{"compound": "monoclinic Pb₅S₂Se₃", "space_group": "C2/m", "system": "neutral Pb_S, 30-site supercell, all Δμ = 0 relative to the elemental phases", "method": "PET-OMAD-S (machine-learned potential)", "defect formation enthalpy ΔHf [eV]": 2.51}